First-principles data

ScTaB2 in Pmn2_1, No. 31, (110)-oriented surface, 8.4 Å film by PBE (remark: doubtful: it includes the strain energy of another functional's geometry) → γ_surf 2.6 J/m2